Simulation summary

## monoclinic TaNbO5 (Cm)
rSCAN results
remark: doubtful: it includes the strain energy of another functional's geometry
mixing enthalpy with respect to C2/m Ta2O5 and C2/m Nb2O5: 2.630 meV per atom